(OH + H)/Si(100)-(2×1) (1 OH and 1 H per dimer, all OH on the same side of the row), butanethiol adsorbed, surface cell area 1.18 nm² | r2SCAN+rVV10 | shortest distance from the molecule's S to the surface's H: 2.19 Å | shortest distance from the molecule's H to the surface's O: 2.10 Å